First-principles data

crystal, system, functional, remark, energy referenced to the polar Pca21 film [meV per formula unit]
"Hf0.5Zr0.5O2 + 6.25 at.% Y (cation basis), orthorhombic Pbca, antipolar, with 1.56% of O sites empty to balance the dopant charge", "epitaxially strained to the (111) plane of the polar phase at +3% biaxial strain, in its own lowest-energy orientation, single Hf15Zr15Y2O63 SQS", LDA, not checked against measurements, -5.8
monoclinic (P21/c) Hf0.5Zr0.5O2 with La on 6.25% of the cation sites and compensating vacancies on 1.56% of the O sites, "clamped to the polar phase's (001) plane at +3% biaxial strain, in its own lowest orientation, one quasi-random Hf15Zr15La2O63 cell", HSE06 on r2SCAN+rVV10 geometries, not checked against measurements, -90.1
Hf0.5Zr0.5O2 in the antipolar Pbca structure with a cation-site Ce doping level of 6.25%, "epitaxially strained to the (001) plane of the polar phase at -2% biaxial strain, in its own lowest-energy orientation, single Hf15Zr15Ce2O64 SQS", r2SCAN, not checked against measurements, -37.1
antipolar o-HfO2 (Pbca), "in-plane lattice fixed to the polar phase's (011) plane at +3% biaxial strain, most stable orientation of this phase", r2SCAN+rVV10, not checked against measurements, 3.6
ZrO2 in the antipolar Pbca structure with a cation-site Ge doping level of 6.25%, "epitaxially strained to the (111) plane of the polar phase at +2% biaxial strain, in its own lowest-energy orientation, single Zr30Ge2O64 SQS", r2SCAN+rVV10, not checked against measurements; the polar phase is strongly distorted, 42.2
Ba-doped polar orthorhombic HfO2 (Pca2₁) with Ba on 3.12% of cation sites and charge-compensating vacancies on 1.56% of O sites, "epitaxially strained to the (111) plane of the polar phase at +2% biaxial strain, in its own lowest-energy orientation, single Hf31BaO63 SQS", HSE06 on r2SCAN+rVV10 geometries, not checked against measurements, 0.0
antipolar orthorhombic (Pbca) ZrO2, "clamped to the polar phase's (111) plane at -2% biaxial strain, in its own lowest orientation", r2SCAN+rVV10, not checked against measurements, -20.6
P21/c ZrO2 with 6.25% of the cations replaced by Ti, "epitaxially strained to the (111) plane of the polar phase at -1% biaxial strain, in its own lowest-energy orientation, single Zr30Ti2O64 SQS", PBEsol, not checked against measurements; the monoclinic phase is strongly distorted, 6.2
non-polar orthorhombic (Pbcn) HfO2 with Mg on 3.12% of the cation sites and compensating vacancies on 1.56% of the O sites, "clamped to the polar phase's (001) plane at 0% biaxial strain, in its own lowest orientation, one quasi-random Hf31MgO63 cell", PBEsol, not checked against measurements, 86.3
"Hf0.5Zr0.5O2 + 3.12 at.% Ca (cation basis), orthorhombic Pbca, antipolar, with 1.56% of O sites empty to balance the dopant charge", "epitaxially strained to the (001) plane of the polar phase at -3% biaxial strain, in its own lowest-energy orientation, single Zr16Hf15CaO63 SQS", HSE06 on r2SCAN+rVV10 geometries, not checked against measurements, -84.4
"Ce-doped t-HfO2 (P42/nmc, 6.25% Ce on cation sites)", "epitaxially strained to the (001) plane of the polar phase at -3% biaxial strain, in its own lowest-energy orientation, single Hf30Ce2O64 SQS", PBEsol, the same calculation in r2SCAN+rVV10 missed its lab check, 25.7
"vacancy-compensated Y-doped ZrO2 (monoclinic, P21/c) with 6.25% Y on cation sites and 1.56% vacancies on O sites", "epitaxially strained to the (001) plane of the polar phase at +2% biaxial strain, in its own lowest-energy orientation, single Zr30Y2O63 SQS", LDA, not checked against measurements, -61.9
"Ce-doped t-ZrO2 (P42/nmc, 6.25% Ce on cation sites)", "epitaxially strained to the (001) plane of the polar phase at -3% biaxial strain, in its own lowest-energy orientation, single Zr30Ce2O64 SQS", HSE06 on r2SCAN+rVV10 geometries, the same calculation in r2SCAN+rVV10 missed its lab check, -17.1
Ca-doped polar orthorhombic HfO2 (Pca2₁) with Ca on 3.12% of cation sites and charge-compensating vacancies on 1.56% of O sites, "epitaxially strained to the (001) plane of the polar phase at -2% biaxial strain, in its own lowest-energy orientation, single Hf31CaO63 SQS", HSE06 on r2SCAN+rVV10 geometries, not checked against measurements, -34.7
Sr-doped tetragonal (P42/nmc) ZrO2 with Sr on 3.12% of cation sites and compensating vacancies on 1.56% of O sites, "epitaxially strained to the (111) plane of the polar phase at 0% biaxial strain, in its own lowest-energy orientation, single Zr31SrO63 SQS", LDA, the same calculation in r2SCAN+rVV10 missed its lab check, 4.0
"vacancy-compensated Ba-doped ZrO2 (monoclinic, P21/c) with 3.12% Ba on cation sites and 1.56% vacancies on O sites", "epitaxially strained to the (001) plane of the polar phase at +2% biaxial strain, in its own lowest-energy orientation, single Zr31BaO63 SQS", r2SCAN, not checked against measurements, -59.2
Gd-doped tetragonal (P42/nmc) ZrO2 with Gd on 6.25% of cation sites and compensating vacancies on 1.56% of O sites, "epitaxially strained to the (001) plane of the polar phase at -1% biaxial strain, in its own lowest-energy orientation, single Zr30Gd2O63 SQS", r2SCAN+rVV10, this method missed its lab check, -3.5
antipolar o-Hf0.5Zr0.5O2 (Pbca), "epitaxially strained to the (001) plane of the polar phase at 0% biaxial strain, in its own lowest-energy orientation, single Hf16Zr16O64 SQS", r2SCAN+rVV10, not checked against measurements, -15.9
antipolar orthorhombic (Pbca) ZrO2 with Ca on 3.12% of the cation sites and compensating vacancies on 1.56% of the O sites, "clamped to the polar phase's (001) plane at +2% biaxial strain, in its own lowest orientation, one quasi-random Zr31CaO63 cell", PBEsol, not checked against measurements, -20.2
antipolar orthorhombic (Pbca) Hf0.5Zr0.5O2 with Sc on 6.25% of the cation sites and compensating vacancies on 1.56% of the O sites, "clamped to the polar phase's (111) plane at -1% biaxial strain, in its own lowest orientation, one quasi-random Hf15Zr15Sc2O63 cell", r2SCAN+rVV10, not checked against measurements, -16.0
Hf0.5Zr0.5O2 in the antipolar Pbca structure with a cation-site Ti doping level of 6.25%, "epitaxially strained to the (001) plane of the polar phase at -3% biaxial strain, in its own lowest-energy orientation, single Hf15Zr15Ti2O64 SQS", r2SCAN, not checked against measurements, -76.5
"monoclinic ZrO2, space group P21/c, with Y on 6.25% and Nb on 6.25% of cation sites", "epitaxially strained to the (001) plane of the polar phase at -2% biaxial strain, in its own lowest-energy orientation, single Zr28Y2Nb2O64 SQS", HSE06 on r2SCAN+rVV10 geometries, not checked against measurements, -42.3
Mg-doped polar orthorhombic Hf0.5Zr0.5O2 (Pca2₁) with Mg on 3.12% of cation sites and charge-compensating vacancies on 1.56% of O sites, "epitaxially strained to the (111) plane of the polar phase at -1% biaxial strain, in its own lowest-energy orientation, single Zr16Hf15MgO63 SQS", LDA, not checked against measurements, 0.0
"ZrO2 + 3.12 at.% Mg (cation basis), orthorhombic Pbca, antipolar, with 1.56% of O sites empty to balance the dopant charge", "epitaxially strained to the (001) plane of the polar phase at -2% biaxial strain, in its own lowest-energy orientation, single Zr31MgO63 SQS", r2SCAN, not checked against measurements, -36.4